Au$_2$Pt (I4/mmm) / r2SCAN / density of states at the Fermi level: 0.40 per eV per atom
ZnCu$_8$Ge$_2$ (Immm) / r2SCAN / ρ × λ (worst axis): 11.9 ×10⁻¹⁶ Ω m²